{"compound": "CsCl-type cesium bromide", "space_group": "Pm-3m, no. 221", "method": "DFT-HSE06", "calculated band gap [eV]": 5.50, "measured": "band gap = 7.3 eV"}
{"compound": "Rb2GeClBr5", "space_group": "I4mm, no. 107", "system": "(001) plane strained biaxially by +0.8%", "method": "DFT-HSE06", "calculated band gap [eV]": 2.19}